Calculated properties

Task: estimate the r2SCAN+SOC result for RuIr3 (Fmmm).
Answer: theoretical E_gap 0.00 eV

Q: What does DFT (r2SCAN) give for Cu3InY2O6 (C2/m)?
A: The ⟨ε∞⟩ is 4.766 and the orientationally averaged refractive index in the long-wavelength limit is 2.183.

Task: estimate the hybrid DFT (HSE06) result for CuAuAgSbS4 (P222).
Answer: me* 0.30 m_0

Task: estimate the DFT-PBEsol result for RuW5 (Cmmm).
Answer: bulk modulus B0 318 GPa

Q: What does PBEsol+D3 give for Li2SrO2 (P-3m1)?
A: The V/N is 11.7 A^3/atom.

Q: What does HSE12 give for InSc2YN (P4/mmm) (+1.5% uniaxial strain along [110])?
A: The V/N is 19.3 A^3/atom.

Task: estimate the DFT-PBEsol result for CuCsSe (Cmcm).
Answer: softest optical mode frequency at q = 0 (negative if unstable) 19.21 cm^-1, ⟨ε∞⟩ 3.921 and orientationally averaged refractive index in the long-wavelength limit 1.980

Q: What does DFT (r2SCAN) give for Co4MoTi5 (P4/mmm) (+1.5% biaxial strain in the (110) plane, other dimensions held) (remark: without LO-TO splitting)?
A: The highest optical phonon frequency at Γ is 322 cm^-1.